{"compound": "Cl loss from AlCl3* to give AlCl2* and Cl* on the Al-terminated (110) facet of Al3Ti already carrying 8.6 Br adatoms per nm²", "system": "supercell area of 1.4 nm²", "method": "RPBE//rev-vdW-DF2", "remark": "the surface itself rearranges; the layer has a lower arrangement that the search missed; the layer rearranges into a higher form than its reference, and a lower one may exist; may include a further rebuilding of the surface; only an estimate, as no saddle converged", "activation barrier from the adsorbed reactant [eV]": 1.49}
{"compound": "Ru", "space_group": "P63/mmc", "system": "pair of boron and hydrogen interstitials, supercell with 96 lattice sites", "method": "r2SCAN", "remark": "not checked against measurements", "binding energy (of the most stable configuration found, positive if they attract) [eV]": 0.021}
{"compound": "gaseous Ru(CO)2(N2)", "system": "name: dicarbonyl(dinitrogen)ruthenium", "method": "binary-encounter-Bethe (BEB) theory on G0W0 levels//ωB97X-D3(BJ)", "remark": "not checked against measurements", "total electron-impact ionization cross section at 50 eV [Å²]": 15.0, "total electron-impact ionization cross section at 70 eV [Å²]": 16.2, "total electron-impact ionization cross section at 100 eV [Å²]": 16.1, "total electron-impact ionization cross section at 200 eV [Å²]": 13.4, "total electron-impact ionization cross section at 500 eV [Å²]": 8.21, "total electron-impact ionization cross section at 1000 eV [Å²]": 5.06}
{"compound": "a-GaZnO (Ga:Zn = 1:2)", "system": "O atom (bonded to 2 Ga and 1 Zn; 3.01 Å from the defect) at interstitial H (charge -1; as H on metal; nearest metals Zn at 1.6 Å, Zn at 1.8 Å, Ga at 3.2 Å, Ga at 3.4 Å and Zn at 3.5 Å)", "method": "r2SCAN", "remark": "such values missed their lab check; a learned potential made the glass; usually not the lowest form at this charge; includes a lasting rearrangement of the glass", "quadrupole coupling C_Q of ¹⁷O [MHz]": 4.96, "field-gradient asymmetry η": 0.82}
{"compound": "orthorhombic Hf0.5Zr0.5O2(100)/amorphous SiO2 stack", "system": "Zr atom (bonded to 6 O at 1.96 to 2.43 Å; 2.6 Å from the defect's centre; 1.5 Å into the orthorhombic Hf0.5Zr0.5O2 from the interface) at an O vacancy with added 2 H (charge +4; 0.4 Å into the amorphous SiO2 from the interface) in a stack", "method": "PBEsol ΔSCF on HSE06 geometries", "remark": "atoms' shifts narrowly missed their lab check; one small model of the interface; the alloy is an ordered stand-in; the passivant doesn't stay bonded at the defect; a final state kept from drawing electrons into an empty level", "core-level Zr 3d binding-energy shift (relative to the mean line inside the orthorhombic Hf0.5Zr0.5O2 without the defect) [eV]": 1.46, "initial-state part of the Zr 3d shift (relative to the mean line inside the orthorhombic Hf0.5Zr0.5O2 without the defect) [eV]": 1.48, "final-state (screening) part of the Zr 3d shift (relative to the mean line inside the orthorhombic Hf0.5Zr0.5O2 without the defect) [eV]": -0.02}
{"compound": "the aqueous cleavage of the Ge-Ge bond of Ge(OGeH3)3-GeH3 (a cluster model of germanium under its native oxide) by HF", "system": "3 further explicit waters, etchant at 1 mol/L, associative path", "method": "ωB97M-V/C-PCM//B3LYP-D4", "remark": "this method missed its lab check", "Gibbs energy of the product complex relative to the separated reactants (25 °C) [kJ/mol]": 6.8}
{"compound": "splitting of surface-bound SiH2I2 into surface-bound SiHI2 and one hydrogen adatom on the molybdenum/silicon-terminated (110) face of tetragonal MoSi2", "method": "harmonic transition-state theory on optB88-vdW//rev-vdW-DF2", "remark": "the same calculation in rev-vdW-DF2 missed its lab check on barriers; it probably has a faster way to split", "log10 of the forward rate constant in s⁻¹ (200 °C)": 7.8, "log10 of the forward rate constant in s⁻¹ (300 °C)": 8.7, "log10 of the forward rate constant in s⁻¹ (400 °C)": 9.3, "log10 of the backward rate constant in s⁻¹ (300 °C, per site at unit coverages)": 7.7, "log10 of the reaction probability per collision from the gas (300 °C)": 0.0}
{"compound": "reaction Al(CH3)3* → Al(CH3)2* + CH3* on Al-terminated γ-TiAl(110) precovered with 3.7 CH3CH(CH3)O per nm²", "system": "supercell area of 1.37 nm²", "method": "r²SCAN+rVV10//rev-vdW-DF2", "remark": "this method puts whole depositions too far uphill; an adsorbed state may be short-lived; it may split as it lands; the layer rearranges into a higher form than its reference, and a lower one may exist; the search may have missed a lower arrangement of the layer; the slab's lower magnetic state isn't used", "reaction energy (each species adsorbed separately) [eV]": -1.10}
{"compound": "dissociation of adsorbed CH3N(CH2)NH into adsorbed CH3N(CH)NH and H on Pt(111)", "method": "rev-vdW-DF2", "remark": "not checked against measurements", "reaction energy (each species adsorbed separately) [eV]": -0.05}
{"compound": "MoI4 on Zn-precovered Mo(110) (14.3 Zn/nm²)", "system": "supercell area of 1.12 nm²", "method": "rev-vdW-DF2", "net Bader charge on the adsorbate [e]": -0.97, "work function change on adsorption [eV]": 0.08, "highest harmonic wavenumber of the adsorbate [cm-1]": 174}
{"compound": "gaseous ReO3", "system": "name: rhenium trioxide", "method": "binary-encounter-Bethe (BEB) theory on Hartree-Fock orbitals with an ωB97M-V threshold", "remark": "not checked against measurements; its ionization threshold is unsure", "total electron-impact ionization cross section at 12 eV [Å²]": 0.0532, "total electron-impact ionization cross section at 15 eV [Å²]": 0.358, "total electron-impact ionization cross section at 20 eV [Å²]": 1.56}
{"compound": "Mg substituting for Sc at the Σ5 (310)[001] symmetric tilt grain boundary in L12 Al3Sc", "system": "0.95 solute atoms per nm²", "method": "r2SCAN", "remark": "not checked against measurements", "segregation energy from the same sort of site in bulk Al3Sc (negative if bound) (most stable site) [eV]": -0.99}
{"compound": "2×1-reconstructed Si(100) slab with both atoms of every dimer singly Cl-terminated", "system": "C atom (bonded to 3 H and Al; one of 2 alike) of intact adsorbed AlHMe2, coverage 0.85 × 10¹⁴ cm⁻²", "method": "PBEsol ΔSCF on r²SCAN+rVV10 geometries", "remark": "its lab check passed, but had no case like this; at best metastable, as a reacted form is lower", "core-level C 1s binding energy (from the vacuum level of the adsorbate-free surface, calibrated to one measured line) [eV]": 288.18}
{"compound": "δ-Ni2Si(100), Ni termination, with B in a subsurface interstitial site", "system": "cell axes with b < a < c, 1.9 B/nm², most stable site within the top 2.15 Å", "method": "RPBE on rescaled rev-vdW-DF2 geometries", "remark": "the same calculation in rev-vdW-DF2 missed its lab check on pure metals", "energy relative to B on the surface [eV]": -0.49}
{"compound": "HfO2(-111) (monoclinic, fluorinated, F coverage 18.3 nm⁻²)", "system": "surface O atom (bonded to 3 Hf; 4.7 Å below the adsorbate-free surface's top heavy atom; one of 2 alike) beside intact adsorbed TaCl5, coverage 0.76 × 10¹⁴ cm⁻²", "method": "r²SCAN on r²SCAN+rVV10 geometries", "remark": "the surface is metastable, as it has a lower form; partly dissociated, with a bond stretched by over 18%; a bond of the surface opens", "Bader charge of O (ground state) [e]": -1.27, "Bader charge of O (with the core hole, counting its charge) [e]": -0.77, "range of the initial-state O 1s shifts over the like atoms (highest less lowest) [eV]": 0.08}
{"compound": "wurtzite GaN", "space_group": "P63mc", "system": "Fe on Ga's site next to a vacancy of N, net spin 5 μB at charge +3 and 4 μB at charge +2, in a metastable form at charge +2", "method": "DD-r²SCAN", "transition level above valence band (+3/+2) [eV]": 0.48, "transition level below conduction band (+3/+2) [eV]": 3.21}